crystal, case, theory, remark, "log10 D_eff [cm²/s] (T = 100 °C, EF = CBM, trapping at q = 0)", "log10 D_eff [cm²/s] (T = 200 °C, EF = CBM, trapping at q = 0)", "log10 D_eff [cm²/s] (T = 300 °C, EF = CBM, trapping at q = 0)", "log10 D_eff [cm²/s] (T = 400 °C, EF = CBM, trapping at q = 0)"
vacant O site in amorphous In–Ga–Zn oxide (In:Ga:Zn = 1:3:2), "N = 168 atoms, sample 8", HISS + transition-state theory with r2SCAN prefactors, a learned potential made the glass; not checked against measurements, -29.3, -23.1, -19.1, -16.3